Simulation summary

When the decomposition of surface-bound CH$_{3}$C(CH$_{2}$)(CH$_{3}$)N to surface-bound CH$_{3}$C(CH$_{2}$)CH$_{3}$ and nitrogen adatom on Mo(111) is calculated with harmonic transition-state theory on rev-vdW-DF2 (remark: this method missed its lab check on barriers), the log10 k$_{f}$(200 °C) in s⁻¹ is 9.0, the log10 k$_{f}$(300 °C) in s⁻¹ is 9.8, the log10 k$_{f}$(400 °C) in s⁻¹ is 10.3 and the log10 of the reverse rate constant in s⁻¹ at 300 °C, per site at unit coverages is 3.6.
When SiFI* → SiF* + I* on the Ni/Si-terminated NiSi(010) surface (lattice parameters b < a < c) is calculated with harmonic transition-state theory on RPBE//rev-vdW-DF2, the log10 k$_{f}$(200 °C) in s⁻¹ is 10.1, the log10 k$_{f}$(300 °C) in s⁻¹ is 10.6, the log10 k$_{f}$(400 °C) in s⁻¹ is 10.9 and the log10 of the reverse rate constant in s⁻¹ at 300 °C, per site at unit coverages is 7.5.
When SiH$_{3}$SiH$_{2}$SiH$_{2}$* → SiH$_{2}$SiH$_{2}$* + SiH$_{3}$* on the Si-terminated (10$\bar{1}$1) surface of hexagonal MoSi$_{2}$ is calculated with harmonic transition-state theory on optB88-vdW//rev-vdW-DF2 (remark: the same calculation in rev-vdW-DF2 missed its lab check on barriers; a bond is so stretched that an adsorbate may be little more than its pieces; only an estimate, as no saddle converged; further bonds break past the saddle), the log10 k$_{f}$(200 °C) in s⁻¹ is 3.9, the log10 k$_{f}$(300 °C) in s⁻¹ is 5.4 and the log10 k$_{f}$(400 °C) in s⁻¹ is 6.5.
When the decomposition of surface-bound Ru(OH) to surface-bound RuO and hydrogen adatom on Ru(10$\bar{1}$5) is calculated with harmonic transition-state theory on rev-vdW-DF2 (remark: this method missed its lab check on barriers), the log10 k$_{f}$(200 °C) in s⁻¹ is 4.1, the log10 k$_{f}$(300 °C) in s⁻¹ is 5.7, the log10 k$_{f}$(400 °C) in s⁻¹ is 6.8 and the log10 of the reverse rate constant in s⁻¹ at 300 °C, per site at unit coverages is 1.2.
When dissociation of adsorbed Ni(CH$_{3}$N(CH$_{3}$)CH$_{2}$C(CH$_{3}$)O) into Ni* and CH$_{3}$N(CH$_{3}$)CH$_{2}$C(CH$_{3}$)O* on Ni(111) is calculated with harmonic transition-state theory on RPBE//rev-vdW-DF2 (remark: close to its periodic image, so may depend on the cell's size), the log10 k$_{f}$(200 °C) in s⁻¹ is -5.4, the log10 k$_{f}$(300 °C) in s⁻¹ is -2.6, the log10 k$_{f}$(400 °C) in s⁻¹ is -0.6 and the log10 of the reverse rate constant in s⁻¹ at 300 °C, per site at unit coverages is 8.9.
We ran harmonic transition-state theory on rev-vdW-DF2 on the reaction ring-C6* → chain-C6* on Al/Ir-terminated IrAl(110) (chain-C6: a chain of bare carbon atoms, ring-C6: a ring of bare carbon atoms) (remark: this method missed its lab check on barriers) and found that its log10 k$_{f}$(200 °C) in s⁻¹ is 6.8, its log10 k$_{f}$(300 °C) in s⁻¹ is 8.0, its log10 k$_{f}$(400 °C) in s⁻¹ is 8.8 and its base-10 logarithm of the reverse reaction rate constant in s⁻¹ at 300 °C is -1.2.
When H$_{2}$(a) + F(a) → HF(a) + H(a) on W(110) is calculated with harmonic transition-state theory on optB88-vdW//rev-vdW-DF2 (remark: the same calculation in rev-vdW-DF2 missed its lab check on barriers), the common logarithm of the rate constant of the forward reaction in s⁻¹ per site, at 200 °C and unit coverages is 3.5, the common logarithm of the rate constant of the forward reaction in s⁻¹ per site, at 300 °C and unit coverages is 5.1, the common logarithm of the rate constant of the forward reaction in s⁻¹ per site, at 400 °C and unit coverages is 6.2 and the log10 of the reverse rate constant in s⁻¹ at 300 °C, per site at unit coverages is 10.5.
When the CNH$_{2}$* → CNH* + H* step on the Si-terminated IrSi(011) slab (axes b < a < c) is calculated with harmonic transition-state theory on optB88-vdW//rev-vdW-DF2 (remark: the same calculation in rev-vdW-DF2 missed its lab check on barriers), the log10 k$_{f}$(200 °C) in s⁻¹ is 1.4, the log10 k$_{f}$(300 °C) in s⁻¹ is 3.4, the log10 k$_{f}$(400 °C) in s⁻¹ is 4.8 and the log10 of the reverse rate constant in s⁻¹ at 300 °C, per site at unit coverages is 2.3.